C10H22Br2N4O2 in P-1 by r2SCAN+rVV10 → number of electrons in occupied 2p states per C atom 2.7, normalized first moment of the occupied C 2p projected density of states about the VBM -5.40 eV, number of electrons in occupied 1s states per H atom 0.6, normalized first moment of the occupied H 1s projected density of states about the VBM -5.71 eV, number of electrons in occupied 2p states per O atom 4.7, normalized first moment of the occupied O 2p projected density of states about the VBM -3.11 eV
orthorhombic SrCaCuTe3 (strontium calcium copper telluride) in Cmcm by r2SCAN+rVV10 → zz component of the Sr electric-field-gradient tensor in its principal axis system -2.56 ×10²¹ V/m², (Vxx − Vyy)/Vzz at the Sr site 0.36, unsigned quadrupole coupling constant (QCC) of Sr 18.9 MHz, highest nuclear quadrupole resonance frequency of strontium 3.11 MHz, zz component of the Ca electric-field-gradient tensor in its principal axis system -0.28 ×10²¹ V/m², (Vxx − Vyy)/Vzz at the Ca site 0.21